Calculations on B<sub>5</sub>P<sub>3</sub>AsSb (R3m) with PET-OMat-S (machine-learned potential) yield a lowest optical phonon at the zone centre (negative if imaginary) of 88.82 cm⁻¹.
Calculations on Ba2CuNiGe6 (Amm2) (at 2 GPa) with DFT-LDA yield a density of states within about 0.2 eV of the Fermi level of 0.331 states/eV per atom.
Calculations on Pt<sub>2</sub>IBr<sub>3</sub> (P1) ((001)-plane biaxial strain: -2%) with PET-MAD-S 1.6 (machine-learned potential) yield an energy relative to the unstrained cell of 1.217 meV/atom and a mean in-plane stress, positive in tension of -0.293 GPa.
Calculations on Ca<sub>2</sub>GeS<sub>3</sub> (P-3m1) with DFT (r2SCAN) yield a computed band gap of 2.14 eV.
Calculations on B2 ZrCo (Pm-3m) with HSEsol (remark: not the ground state) yield a density of states within about 0.2 eV of the Fermi level of 0.366 states/eV per atom, a spin polarisation near the Fermi level of 44.59 % and a largest spin moment on one atom of 1.713 μB.
Calculations on Y<sub>2</sub>LiSi<sub>2</sub> (P4/mbm) with DFT (PBEsol) yield an energy of formation of -0.71 eV/atom.
Calculations on BaIrO2 (Cmcm) with hybrid DFT (HSE06) (remark: doubtful: it includes the strain energy of another functional's geometry) yield an energy of formation of -1.61 eV/atom.
Calculations on HfTiSi (P-62m) with hybrid DFT (HSE06) yield a density of states within about 0.2 eV of the Fermi level of 0.354 states/eV per atom.
Calculations on Nb<sub>5</sub>C<sub>2</sub>N<sub>3</sub> (P-6m2) with OFR2 yield an energy of formation of -1.00 eV/atom.
Calculations on K<sub>2</sub>AlF<sub>6</sub> (P-3m1) with WC yield an energy of formation of -3.07 eV/atom.
With PET-OMat-S (machine-learned potential), we obtain for Mg<sub>2</sub>Ni<sub>4</sub>AsP<sub>3</sub> (Amm2) a volume of 14.0 Å³/atom.
With hybrid DFT (HSE06), we obtain for CsVTe<sub>3</sub> (C222<sub>1</sub>) a lowest optical phonon at the zone centre (negative if imaginary) of 25.85 cm⁻¹.